Computed values

r2SCAN+rVV10 predicts that α-In$_2$Se$_3$-prototype monolayer GaInSSe$_2$ (top to bottom Se-In-S-Ga-Se) (uniform switching at fixed lattice from fourfold-below, sixfold-above, s = path length summed over all atoms, polar form having its fourfold metal below) (remark: not checked against measurements) has an out-of-plane offset of the central anion from the metals' mean height, positive upward, at s = 2.22 Å of -0.07 Å, an out-of-plane offset of the central anion from the metals' mean height, positive upward, at s = 2.56 Å of -0.17 Å, an out-of-plane offset of the central anion from the metals' mean height, positive upward, at s = 2.89 Å of -0.27 Å, an out-of-plane offset of the central anion from the metals' mean height, positive upward, at s = 3.23 Å of -0.35 Å, an out-of-plane offset of the central anion from the metals' mean height, positive upward, at s = 3.56 Å of -0.41 Å and an out-of-plane offset of the central anion from the metals' mean height, positive upward, at s = 3.89 Å of -0.44 Å.